{"formula": "Zr5Ge3", "sg": "Fmmm", "case": "Sb substituting for Ge (9-fold site), 1 in 12", "xc": "GAM", "remark": "doubtful: it includes the strain energy of another functional's geometry", "substitution energy E_sub [eV]": 0.8}
{"formula": "AgCu4Al3", "sg": "Pmma, no. 51", "case": "Au_Ag center, 1/4 substitution", "xc": "PBEsol", "substitution energy E_sub [eV]": -0.5}
{"formula": "CuAsO4", "sg": "I-4, no. 82", "case": "Zn_Cu center, 1/4 substitution", "xc": "vdW-DF-cx", "remark": "doubtful: it includes the strain energy of another functional's geometry", "substitution energy E_sub [eV]": -1.1}
{"formula": "CaPd3Si2", "sg": "Imm2, no. 44", "case": "Al_Si center (site 2 of 2), 1/12 substitution", "xc": "HSE06", "substitution energy E_sub [eV]": -0.6}
{"formula": "La2AgCu3Al4", "sg": "P-4m2, no. 115", "case": "Pt_Ag center, 1/4 substitution", "xc": "PBEsol", "substitution energy E_sub [eV]": -1.7}
{"formula": "A15 Ta3Sn", "case": "La_Ta center, 1/24 substitution", "xc": "HSE06", "substitution energy E_sub [eV]": 2.4}
{"formula": "CdAs2", "sg": "I4_122, no. 98", "case": "Li_Cd center, 1/8 substitution", "xc": "PBEsol", "substitution energy E_sub [eV]": -0.2}
{"formula": "TlInTiF6", "sg": "Cm", "case": "Cl substituting for F (site 3 of 4), 1 in 24", "xc": "HSE06", "substitution energy E_sub [eV]": 2.1}
{"formula": "Ti3Nb13", "sg": "Amm2, no. 38", "case": "Hf_Ti center (next to 12 Nb and 2 Ti), 1/6 substitution", "xc": "HSE06", "remark": "doubtful: it includes the strain energy of another functional's geometry", "substitution energy E_sub [eV]": 0.0}
{"formula": "FeCo2NiB4", "sg": "Pm, no. 6", "case": "Ru_Fe center, 1/4 substitution", "xc": "HSE06", "substitution energy E_sub [eV]": -1.0}
{"formula": "CsRbAg2HfSe4", "sg": "P2", "case": "Bi substituting for Hf, 1 in 4", "xc": "PET-OMat-S+D3(BJ) (machine-learned potential)", "substitution energy E_sub [eV]": 4.4}
{"formula": "ZrTiO4", "sg": "P2/c", "case": "Bi substituting for Zr, 1 in 4", "xc": "LAK", "remark": "doubtful: it includes the strain energy of another functional's geometry", "substitution energy E_sub [eV]": 8.4}